Calculated properties

rutile-phase TiO2 containing 1 Al in place of Ti and 1 F in place of O per 8 formula units, lowest arrangement found, (110) film at 0% biaxial strain, space group Cm, the ideal rutile cell's axes a ≤ b by r2SCAN+rVV10 (remark: not checked against measurements; the cell is polar, so this may be a frozen ferroelectric's response; undoped rutile TiO2 comes out much too soft; includes local shifts around the defects) -> ionic polarization calculated from formal charges 9.2 μC/cm2
SrTiO3 (perovskite, 4 f.u. cell, 1 Ba in place of Sr), (110) film at -2% biaxial strain, space group Pmm2, pseudocubic axes a ≤ b by GGA-PBEsol (remark: not checked against measurements; functionals disagree on how polar it is; for one orientation of the dopants; the cell is polar, so this may be a frozen ferroelectric's response; omits the quantum motion that keeps real SrTiO3 non-polar; includes local shifts around the defects) -> ionic polarization calculated from formal charges 14.7 μC/cm2
Ruddlesden-Popper-type Sr3Hf2O7, (001) film at +2% biaxial strain, space group Cmc21, the ideal Ruddlesden-Popper cell's axes a ≤ b by GGA-PBEsol (remark: not checked against measurements; the cell is polar, so this may be a frozen ferroelectric's response) -> ionic polarization calculated from formal charges 7.3 μC/cm2
H-doped perovskite SrTiO3 (2 interstitial H, 1 Sr-site vacancy in 4 formula units), lowest arrangement found, stress-free, space group Cm, pseudocubic axes a ≤ b ≤ c by r2SCAN+rVV10 (remark: not checked against measurements; the cell is polar, so this may be a frozen ferroelectric's response; omits the quantum motion that keeps real SrTiO3 non-polar; includes local shifts around the defects) -> ionic polarization calculated from formal charges 21.8 μC/cm2
BaZrO3 (perovskite, 8 f.u. cell, 4 Ca in place of Ba), one quasi-random cell, stress-free, space group Pm, pseudocubic axes a ≤ b ≤ c by DFT-LDA (remark: not checked against measurements; the perovskite cell's tilts and polarity may come from its cation order; the cell is polar, so this may be a frozen ferroelectric's response; includes local shifts around the defects) -> ionic polarization calculated from formal charges 8.5 μC/cm2
perovskite SrTiO3 with 2 Ta for Ti and 1 Sr vacancy in 8 formula units, lowest arrangement found, stress-free, space group P2, pseudocubic axes a ≤ b ≤ c by r2SCAN+rVV10 (remark: not checked against measurements; the cell is polar, so this may be a frozen ferroelectric's response; omits the quantum motion that keeps real SrTiO3 non-polar; includes local shifts around the defects) -> ionic polarization calculated from formal charges 11.0 μC/cm2
TiO2:Al,Li (rutile, 1 Al_Ti + 1 Li_i in 8 f.u.), lowest arrangement found, stress-free, space group P1, the ideal rutile cell's axes a ≤ b by r2SCAN+rVV10 (remark: not checked against measurements; the cell is polar, so this may be a frozen ferroelectric's response; undoped rutile TiO2 comes out much too soft; includes local shifts around the defects) -> ionic polarization calculated from formal charges 6.1 μC/cm2
BaTiO3 (perovskite, 8 f.u. cell, 1 Al in place of Ti, 1 F in place of O), lowest arrangement found, stress-free, space group Cm, pseudocubic axes a ≤ b ≤ c by DFT-LDA (remark: not checked against measurements; the cell is polar, so this may be a frozen ferroelectric's response; includes local shifts around the defects) -> ionic polarization calculated from formal charges 14.4 μC/cm2
anatase TiO2 supercell of 8 formula units with 1 Ti replaced by Ba and 1 O vacancy, lowest arrangement found, stress-free, space group Cm, the ideal anatase cell's axes a ≤ b by DFT-LDA (remark: not checked against measurements; the anatase cell is probably only metastable; the anatase cell is partly reconstructed; an anion lies between two sites, so this means little; functionals give different space groups; the cell is polar, so this may be a frozen ferroelectric's response; includes local shifts around the defects) -> ionic polarization calculated from formal charges 45.0 μC/cm2
perovskite SrTiO3 with 1 Bi for Sr and 1 Li for Sr in 4 formula units, lowest arrangement found, stress-free, space group Pm, pseudocubic axes a ≤ b ≤ c by GGA-PBEsol (remark: not checked against measurements; the cell is polar, so this may be a frozen ferroelectric's response; omits the quantum motion that keeps real SrTiO3 non-polar; includes local shifts around the defects) -> ionic polarization calculated from formal charges 46.1 μC/cm2
perovskite modification of SrTiO3, stress-free, space group R3c, pseudocubic axes a ≤ b ≤ c by GGA-PBEsol (remark: not checked against measurements; functionals disagree on whether it's polar; the soft mode is very sensitive to the pseudopotentials; the cell is polar, so this may be a frozen ferroelectric's response; its symmetry isn't settled; omits the quantum motion that keeps real SrTiO3 non-polar) -> ionic polarization calculated from formal charges 13.5 μC/cm2
TiO2:In,Li (rutile, 2 In_Ti + 2 Li_i in 8 f.u.), lowest arrangement found, stress-free, space group C2, the ideal rutile cell's axes a ≤ b by DFT-LDA (remark: not checked against measurements; the cell is polar, so this may be a frozen ferroelectric's response; undoped rutile TiO2 comes out much too soft; includes local shifts around the defects) -> ionic polarization calculated from formal charges 5.8 μC/cm2
rutile TiO2 supercell (16 formula units) containing 1 oxygen vacancy and 2 Al substituting for Ti, lowest arrangement found, (100) film clamped to the lattice of RuO2, space group P1, the ideal rutile cell's axes by GGA-PBEsol (remark: not checked against measurements; the rutile cell can't hold a distortion that may lower it; the cell is polar, so this may be a frozen ferroelectric's response; undoped rutile TiO2 comes out much too soft; includes local shifts around the defects) -> ionic polarization calculated from formal charges 23.7 μC/cm2
(001)-oriented TiO2/SiO2 superlattice in the rutile structure, 3 and 3 cation planes in turn, stress-free, space group Amm2, the ideal rutile cell's axes a ≤ b by r2SCAN+rVV10 (remark: not checked against measurements; the cell is polar, so this may be a frozen ferroelectric's response; undoped rutile TiO2 comes out much too soft) -> ionic polarization calculated from formal charges 16.8 μC/cm2
perovskite (SrHfO3)_8 cell with 1 Sr missing and Nb occupying 2 of the Hf positions, lowest arrangement found, stress-free, space group P1, pseudocubic axes a ≤ b ≤ c by r2SCAN+rVV10 (remark: not checked against measurements; the cell is polar, so this may be a frozen ferroelectric's response; includes local shifts around the defects) -> ionic polarization calculated from formal charges 3.4 μC/cm2
perovskite BaTiO3 with 1 substitutional Ti_Ba and 1 V_Ba in 8 formula units, lowest arrangement found, stress-free, space group Pm, pseudocubic axes a ≤ b ≤ c by GGA-PBEsol (remark: not checked against measurements; the cell is polar, so this may be a frozen ferroelectric's response; includes local shifts around the defects) -> ionic polarization calculated from formal charges 62.3 μC/cm2
rutile TiO2 supercell (8 formula units) containing 1 oxygen vacancy and 2 Y substituting for Ti, lowest arrangement found, (101) film clamped to the lattice of IrO2, space group P1, the ideal rutile cell's axes by DFT-LDA (remark: not checked against measurements; the rutile cell is partly reconstructed; the cell is polar, so this may be a frozen ferroelectric's response; undoped rutile TiO2 comes out much too soft; includes local shifts around the defects) -> ionic polarization calculated from formal charges 30.9 μC/cm2
perovskite-type SrTiO3 co-doped on the Ti sublattice with 1 Mg and 2 Nb per 8 formula units, lowest arrangement found, stress-free, space group P1, pseudocubic axes a ≤ b ≤ c by DFT-LDA (remark: not checked against measurements; the cell is polar, so this may be a frozen ferroelectric's response; omits the quantum motion that keeps real SrTiO3 non-polar; includes local shifts around the defects) -> ionic polarization calculated from formal charges 4.3 μC/cm2
TiO2 in the rutile structure with Ti partially replaced by Lu and Ta (1 and 1, respectively, in 8 formula units), lowest arrangement found, stress-free, space group Cm, the ideal rutile cell's axes a ≤ b by GGA-PBEsol (remark: not checked against measurements; the cell is polar, so this may be a frozen ferroelectric's response; its symmetry isn't settled; undoped rutile TiO2 comes out much too soft; includes local shifts around the defects) -> ionic polarization calculated from formal charges 3.6 μC/cm2
anatase TiO2 with 1 Te for Ti in 8 formula units, stress-free, space group Cm, the ideal anatase cell's axes a ≤ b by r2SCAN+rVV10 (remark: not checked against measurements; functionals disagree on whether it's polar; the cell is polar, so this may be a frozen ferroelectric's response; includes local shifts around the defects) -> ionic polarization calculated from formal charges 6.7 μC/cm2
Si-doped rutile TiO2 (4 Si replacing Ti in 8 formula units), one quasi-random cell, stress-free, space group Cm, the ideal rutile cell's axes a ≤ b by GGA-PBEsol (remark: not checked against measurements; the cell is polar, so this may be a frozen ferroelectric's response; undoped rutile TiO2 comes out much too soft; includes local shifts around the defects) -> ionic polarization calculated from formal charges 11.6 μC/cm2